Calculated properties

Formula	Case	Functional	Remark	Result
HCHO* on γ-TiAl(110) with Al termination	-	r2SCAN+rVV10//rev-vdW-DF2	the same calculation in rev-vdW-DF2 missed its lab check on binding energies; the slab's lower magnetic state isn't used	ΔG_ads (harmonic approximation, 200 °C, 10 Pa) -0.94 eV; ΔG_ads (harmonic approximation, 300 °C, 10 Pa) -0.67 eV; ΔG_ads (harmonic approximation, 400 °C, 10 Pa) -0.41 eV
reaction [WO4]²⁻ + HF ⇌ [WO3F(OH)]²⁻ in aqueous solution	-	r2SCAN-D4/SMD//B3LYP-D4 with 12 explicit outer waters	not checked against measurements, and ωB97M-V/SMD's mean absolute error on binding constants is 1.8 log units	log_10 K (25 °C) -0.4
V_O near the SiO2/Si0.5Ge0.5(001) interface, Si0.5Ge0.5 strained to Si	within a-SiO2, 0.7 Å beyond interface 2, first shell of 2 Si	HISS	one site in one model; one charge is only metastable; includes a wider rearrangement of the stack; the carrier is trapped on other atoms nearby; not converged with the cell's size; the same calculation in HSE06 missed its lab check	(0/-2) charge transition level above the VBM of Si0.5Ge0.5 1.95 eV; (-1/-2) charge transition level above the VBM of Si0.5Ge0.5 1.29 eV
gas-phase reaction NbBr5 → NbBr4 + Br	-	a collision-limit estimate on r2SCAN-D4//PBE0-D3(BJ)	not checked against measurements	log₁₀ of the upper-bound high-pressure-limit rate coefficient in s⁻¹ at 200 °C -8.2; log₁₀ of the upper-bound high-pressure-limit rate coefficient in s⁻¹ at 300 °C -3.8; log₁₀ of the upper-bound high-pressure-limit rate coefficient in s⁻¹ at 400 °C -0.8